First-principles data

1. amorphous InGaZnO4 (cooled at 3 K/ps), O atom (bonded to 2 In and 2 Ga; 3.08 Å from the defect) at an O vacancy (charge 0; the missing O was bonded to 3 In; nearest metals In at 1.9 Å, In at 2.0 Å, In at 2.1 Å, Zn at 2.9 Å and Ga at 3.4 Å): r²SCAN (remark: not checked against measurements; a learned potential made the glass; with the core hole its sign may differ) O 1s binding energy shift in the initial-state approximation, relative to the O mean in the pristine film 0.52 eV, ΔE_B(O 1s, initial state) with respect to the same site in the defect-free cell 0.03 eV